Simulation summary

Within DLPNO-CCSD(T)/CBS//B3LYP-D4 plus ωB97M-V/SMD solvation, Si–Si oxidation by HO2⁻(aq) in silicon modeled as the Si(SiH3)2(OH)-SiH3 cluster (no further explicit waters, etchant at 1 mol/L, an alternative to the lowest path found, multistep oxidation) (remark: this method missed its lab check; rough, as a constrained structure stands in for a saddle; with so few waters the separated reactants lie too high, so the etchant seems too reactive) is found to have a free energy of activation ΔG_act (25 °C, max. rise from reactants or any prior minimum) of 47.0 kJ/mol. Within r²SCAN+rVV10//rev-vdW-DF2, iridium diphosphide in P2_1/c (remark: not checked against measurements) is found to have a heat of formation (from solid Ir and black phosphorus) of -0.83 eV atom⁻¹. the aqueous cleavage of the Ta-O bond of TaO(OH)2-OTaO(OH)2 (a cluster model of Ta2O5) by H2SO4 (3 further explicit waters, etchant at 1 mol/L, its parts already together, a path on which the metal first binds the new group) was studied in PBE0-D3(BJ)/SMD//B3LYP-D4 (remark: this method missed its lab check; includes the metal's uptake of water; the metal may hold too few waters; forms with a further bridge, which can be much lower, were left out), where its relative Gibbs energy of TS4 (Ta-O bond breaking, 25 °C, separated reactants set to zero) equals -59.2 kJ/mol and its G(product complex) − G(separated reactants) at 25 °C equals -62.5 kJ/mol. Within B2GP-PLYP-D3(BJ)//ωB97X-D3(BJ), the gas-phase dissociative ionization e⁻ + Zr(OMe) → Zr + OCH3⁺ (rearranged) + 2 e⁻ (remark: not checked against measurements; spin-contaminated; an atom's spin-orbit lowering may be too small) is found to have a thermochemical threshold Eth(0 K) of 12.00 eV.